Q: What does harmonic transition-state theory on RPBE//rev-vdW-DF2 give for the surface step SiHI(ads) → SiH(ads) + I(ads) on CsCl-structured RuSi(110) with mixed Ru/Si termination (remark: the saddle is mainly another motion than the bond's breaking)?
A: The log10(kf/s⁻¹) at 200 °C is 11.0, the log10(kf/s⁻¹) at 300 °C is 11.2, the log10(kf/s⁻¹) at 400 °C is 11.3 and the common logarithm of the rate constant of the back reaction in s⁻¹ per site, at 300 °C and unit coverages is 10.7.

Q: What does harmonic transition-state theory on r2SCAN+rVV10//rev-vdW-DF2 give for the surface step CH₃C(O)C(CH)CH₂* + O* → CH₂C(CH)C(CH₂)O* + OH* on the (10-11) face of ruthenium (remark: the same calculation in rev-vdW-DF2 missed its lab check on barriers; the barrier may be too low, as DFT didn't follow the whole path)?
A: The base-10 logarithm of the per-site forward rate constant in s⁻¹ at 200 °C and unit coverages is -0.6, the base-10 logarithm of the per-site forward rate constant in s⁻¹ at 300 °C and unit coverages is 1.7, the base-10 logarithm of the per-site forward rate constant in s⁻¹ at 400 °C and unit coverages is 3.4 and the common logarithm of the rate constant of the back reaction in s⁻¹ per site, at 300 °C and unit coverages is 3.5.

Task: estimate the harmonic transition-state theory on RPBE//rev-vdW-DF2 result for the surface reaction cyclo[C(CH)CHCHCHCH](ads) → cyclo[C(C)CHCHCHCH](ads) + H(ads) on Rh(111).
Answer: log10(kf/s⁻¹) at 200 °C 7.5, log10(kf/s⁻¹) at 300 °C 8.5, log10(kf/s⁻¹) at 400 °C 9.2 and common logarithm of the rate constant of the back reaction in s⁻¹ per site, at 300 °C and unit coverages 8.1

Q: What does harmonic transition-state theory on optB88-vdW//rev-vdW-DF2 give for the reaction Ir(Cp)* + O* → Ir* + cyclo[CH(O)CHCHCHCH]* on Ir(111) (remark: the same calculation in rev-vdW-DF2 missed its lab check on barriers; the saddle is only one stage's, and another may be higher; a much lower path may exist; DFT didn't follow the whole path)?
A: The base-10 logarithm of the per-site forward rate constant in s⁻¹ at 200 °C and unit coverages is -14.9, the base-10 logarithm of the per-site forward rate constant in s⁻¹ at 300 °C and unit coverages is -10.4, the base-10 logarithm of the per-site forward rate constant in s⁻¹ at 400 °C and unit coverages is -7.3 and the common logarithm of the rate constant of the back reaction in s⁻¹ per site, at 300 °C and unit coverages is 0.8.

Task: estimate the harmonic transition-state theory on optB88-vdW//rev-vdW-DF2 result for H₂(ads) → 2 H(ads) on Mo(110) with 8.0 preadsorbed H atoms per nm² (1.12 nm² cell) (remark: the same calculation in rev-vdW-DF2 missed its lab check on clean surfaces' barriers; it may split as it lands).
Answer: log10(kf/s⁻¹) at 200 °C 12.9, log10(kf/s⁻¹) at 300 °C 12.9 and log10(kf/s⁻¹) at 400 °C 13.0

Q: What does harmonic transition-state theory on optB88-vdW//rev-vdW-DF2 give for the elementary step Al(CH₃CH(CH₂)CH₃)Br₂* → AlBr₂* + CH₃CH(CH₂)CH₃* over γ-TiAl(110) with Al termination (remark: the same calculation in rev-vdW-DF2 missed its lab check on barriers; the saddle has no imaginary mode on a rigid slab)?
A: The log10(kf/s⁻¹) at 200 °C is 8.5, the log10(kf/s⁻¹) at 300 °C is 9.1, the log10(kf/s⁻¹) at 400 °C is 9.6, the common logarithm of the rate constant of the back reaction in s⁻¹ per site, at 300 °C and unit coverages is 11.1 and the base-10 logarithm of the reactive sticking coefficient at 300 °C is 0.0.

Task: estimate the harmonic transition-state theory on r2SCAN+rVV10//rev-vdW-DF2 result for the reaction Ti(NH)F3* → Ti(NH)F2* + F* on N/Ti-terminated TiN(100) (remark: the same calculation in rev-vdW-DF2 missed its lab check on barriers).
Answer: log10(kf/s⁻¹) at 200 °C -5.5, log10(kf/s⁻¹) at 300 °C -2.1, log10(kf/s⁻¹) at 400 °C 0.3 and common logarithm of the rate constant of the back reaction in s⁻¹ per site, at 300 °C and unit coverages 5.3

Task: estimate the harmonic transition-state theory on RPBE//rev-vdW-DF2 result for the elementary step SiBrCl₂* → SiCl₂* + Br* over the silicon-terminated (021) facet of C49-phase TiSi₂ (axis convention a < c < b).
Answer: log10(kf/s⁻¹) at 200 °C 6.7, log10(kf/s⁻¹) at 300 °C 7.8, log10(kf/s⁻¹) at 400 °C 8.6 and common logarithm of the rate constant of the back reaction in s⁻¹ per site, at 300 °C and unit coverages 2.6